Computed values

1. the gas-phase reaction InMe2(SiMe3) → InMe2 + SiMe3: PBE0-D3(BJ) In-Si bond distance to the departing ligand in the reactant complex 2.593 Å, overall Wiberg-Mayer bond order between the leaving ligand and the rest of the complex 0.88, relaxed stretching force constant of the bond being broken 113 N/m, QTAIM charge of the leaving ligand in the reactant -0.08 e, non-ZPE-corrected dissociation energy to fragments in their unrelaxed geometries 255 kJ/mol
2. gas-phase reaction InH2(SiH3) → InH2 + SiH3: PBE0-D3(BJ) In-Si bond distance to the departing ligand in the reactant complex 2.576 Å, overall Wiberg-Mayer bond order between the leaving ligand and the rest of the complex 0.97, relaxed stretching force constant of the bond being broken 119 N/m, QTAIM charge of the leaving ligand in the reactant -0.15 e, non-ZPE-corrected dissociation energy to fragments in their unrelaxed geometries 268 kJ/mol